{"compound": "the reaction Si2H6* → SiH3SiH2* + H* on Si-terminated tetragonal MoSi2(112) precovered with 12.1 O per nm²", "system": "1.24 nm² cell", "method": "optB88-vdW//rev-vdW-DF2", "remark": "the same calculation in rev-vdW-DF2 missed its lab check on clean surfaces' barriers; the surface itself rearranges; the layer has a lower arrangement that the search missed; may include a further rebuilding of the surface", "activation barrier from the adsorbed reactant [eV]": 1.25, "reverse activation barrier from the separately adsorbed products [eV]": 1.35}
{"compound": "surface reaction CH2C(O)CHC(CH2)O_ads → CH2C(CH)O_ads + CH2CO_ads over Ru(10-15)", "method": "optB88-vdW//rev-vdW-DF2", "remark": "the same calculation in rev-vdW-DF2 missed its lab check", "activation barrier from the adsorbed reactant [eV]": 1.24}